Computed values

Crystal & Space group & Case & Method & Remark & Result \\
\hline
C12H4F4Br2O2 & P-1 & - & optPBE-vdW & - & computed electronic band gap 1.11 eV \\
WC-type NbN & P-6m2 & +2.25% shear strain between [1-100] and [0001] & HSE06 & - & electronic DOS in a window of about ±0.2 eV centered on the Fermi energy 0.027 states/eV per atom; strain energy per atom 4.186 meV per atom; shear stress component 5.586 GPa \\
BiGa2Ir4Nb4Sb & I-4 & +6.75% shear strain between [110] and [001] & GGA-PBEsol & - & computed min. direct gap 0.329 eV \\
Al4N3P & Cm & on the lattice of Ga4N3P & GGA-PBEsol & doubtful: the gap is so narrow that the bands may be crossed or inverted & computed electronic band gap 0.04 eV \\
ordered MoTaS2.5Te1.5 & P3m1 & - & LDA & doubtful & net magnetization 0.00 μ_B/atom \\
ordered In0.875Ga0.125Sb & P-4m2 & +1.6% uniaxial strain along [110], other dimensions held & LDA & - & strain energy per atom 1.701 meV per atom; σ (uniaxial, tension positive) 1.044 GPa \\
Cs2SiF2Br2Cl2 & Fmmm & - & HSE06 & - & computed electronic band gap 5.19 eV \\
ordered Hf0.75Ti0.25SSe & P-3m1 & +1.5% biaxial strain in the (0001) plane & r²SCAN+D3(BJ) & - & out-of-plane strain normal to (0001) -0.707 % \\